Compound & Case & Theory & Remark & Result \\
\hline
electron-induced dipolar dissociation of gaseous CF$_2$Br into F⁻ and CFBr⁺ & - & r2SCAN-D4//ωB97X-D3(BJ) & not checked against measurements & thermochemical threshold at 0 K 10.57 eV \\
a-Si$_3$N$_4$ with 4.3 NH$_2$/nm² and 4.3 NH/nm² & reaction N-H* + Si3H8 → N-SiH2(SiH3)* + SiH4, 1.16 nm² surface unit cell & optB88-vdW//r2SCAN+rVV10 & not checked against measurements; its edge-sharing tetrahedra may be unusually reactive; one patch of a glass that a learned potential made; other bonds change too; the slab has a lower form & reaction energy with the products still adsorbed, referenced to the separated reactants -1.24 eV; reaction energy between isolated reactants and isolated products -0.85 eV; desorption energy of the gaseous by-product 0.39 eV \\
glassy InGaZnO$_4$ & O atom (of a hydroxyl; neighbours Ga at 1.87 Å (which has 4 O), In at 2.21 Å (6 O); H at 0.991 Å; 0.99 Å from the defect) at interstitial H (charge +1; as a hydroxyl; nearest metals Ga at 2.4 Å, Ga at 2.5 Å, In at 2.5 Å, In at 2.6 Å and Zn at 3.3 Å) & r2SCAN with half a core hole & such values missed their lab check; a learned potential made the glass & change in oxygen K-edge X-ray absorption onset energy from that of the same atom without the defect 2.33 eV; centre-of-gravity shift of the O K-edge absorption spectrum with respect to the same atom in the defect-free cell 1.40 eV \\
O atom elimination from MoO$_2$F$_2$ upon gas-phase electron capture to leave the MoOF$_2$⁻ anion & - & ωB97M-V//ωB97X-D3(BJ) & not checked against measurements; unsure, as CCSD(T) disagrees & thermochemical threshold at 0 K 4.34 eV \\